{"compound": "titanium vanadium oxide TiVO₄", "space_group": "Pmn2₁", "method": "r2SCAN+U", "remark": "without LO-TO splitting", "highest zone-center phonon frequency [cm⁻¹]": 727}
{"compound": "barium manganese fluoride BaMnF₆", "space_group": "R3̄m", "method": "r2SCAN+U", "energy above hull [meV/atom]": 0.0, "density [g/cm³]": 4.61, "experiment": "density 4.58 g/cm³ (BaGeF6 type, X-ray density)"}
{"compound": "cesium zinc chloride Cs₃ZnCl₅", "space_group": "I4/mcm", "system": "conduction-band electrons", "method": "HSE06 + SOC", "Seebeck coefficient at 300 K (doping 1e+18 per cm³) [μV/K]": -382, "Seebeck coefficient at 300 K (doping 1e+19 per cm³) [μV/K]": -194, "Seebeck coefficient at 300 K (doping 1e+20 per cm³) [μV/K]": -59}
{"compound": "yttrium gold oxide Y₃AuO₆", "space_group": "P1̄", "system": "at 600 K", "method": "r²SCAN", "cubic forces at classical thermal displacements percent of harmonic": 20, "four phonon percent of heat carrying phonons scattering": 10, "tunnelling percent of conductivity": 11}
{"compound": "CaI₂·2H₂O", "space_group": "C2/m", "method": "r2SCAN+rVV10", "mean on site force constant (Ca) [N/m]": 100, "mean on site force constant (O) [N/m]": 564, "mean on site force constant (H) [N/m]": 269, "mean on site force constant (I) [N/m]": 41}
{"compound": "silver zinc indium telluride AgZnInTe₃", "space_group": "Cm", "method": "HSE06 + SOC", "undoped carriers of each sign (600 K) [per cm³]": 1.8e+15, "undoped carriers of each sign (900 K) [per cm³]": 7e+16}
{"compound": "MnAg₂GeS₄", "space_group": "I4̄", "method": "r²SCAN", "highest phonon frequency [cm-1]": 394, "highest longitudinal phonon frequency at gamma [cm-1]": 392, "mean phonon frequency [cm-1]": 187, "Debye temperature of the mean phonon frequency [K]": 359, "widest phonon gap [cm-1]": 42, "zero point energy [meV/atom]": 34.8}
{"compound": "Sr₃ScB₃O₉", "space_group": "R3̄", "system": "mobile holes (h⁺)", "method": "HSE06 + SOC", "remark": "The holes are so heavy that they may hop rather than move in bands, which the calculation assumes", "Seebeck coefficient at 900 K (doping 1e+18 per cm³) [μV/K]": 837, "Seebeck coefficient at 900 K (doping 1e+19 per cm³) [μV/K]": 639, "Seebeck coefficient at 900 K (doping 1e+20 per cm³) [μV/K]": 440, "Seebeck coefficient at 900 K (doping 1e+21 per cm³) [μV/K]": 240}